{"formula": "AgMnSbO4F2", "sg": "P-1", "xc": "r2SCAN+U+rVV10", "ρ_calc [g/cm3]": 5.23, "energy relative to competing phases [meV per atom]": 70}
{"formula": "In2AlO4", "sg": "P21/m", "xc": "r²SCAN", "magnetization M [μB per atom]": 0.00}